r²SCAN gives a neutral Se-site vacancy (V_Se) in orthorhombic BeZn3S2Se2 [Cmm2, no. 35] (relative to the pure elements, supercell of 32 atoms) a ΔEf of 3.5 eV. MACE-MPA-0+D3(BJ) (machine-learned potential) predicts that a neutral H interstitial in K4OBr2 [I4/mmm] (35-atom cell, from the pure elements) has a ΔEf of -0.6 eV. HSE06 predicts that a neutral B vacancy in Hf3B2Bi [P63/mmc] (36-atom cell, from the pure elements) (remark: doubtful: it includes the strain energy of another functional's geometry) has a ΔEf of 1.5 eV. optPBE-vdW gives a neutral Ni-site vacancy (V_Ni) (site 5 of 8) in orthorhombic FePtPd2Ni12 [Pmm2, no. 25] (relative to the pure elements, supercell of 32 atoms) (remark: doubtful: it includes the strain energy of another functional's geometry) a ΔEf of 0.8 eV. r²SCAN gives a neutral O vacancy (site 2 of 2) in YLuSc2O6 [R3] (40-atom cell, from the pure elements) a ΔEf of 7.1 eV. PET-OMat-S (machine-learned potential) gives a neutral Ti-site vacancy (V_Ti) (next to 4 Cu, 2 Mo and 8 Ti) in tetragonal Ti5MoCu2 [I4/mmm, no. 139] (relative to the pure elements, supercell of 32 atoms) a ΔEf of 1.8 eV. PBEsol gives a neutral Fe-site vacancy (V_Fe) in tetragonal FeAl5 [I4/mcm, no. 140] (Al-rich case, periodic cell with 24 atoms) a ΔEf of 0.9 eV. PBEsol gives a neutral Si-site vacancy (V_Si) (site 3 of 5) in monoclinic Sn3Si5CGe7 [Cm, no. 8] (relative to the pure elements, supercell of 48 atoms) a ΔEf of 2.3 eV.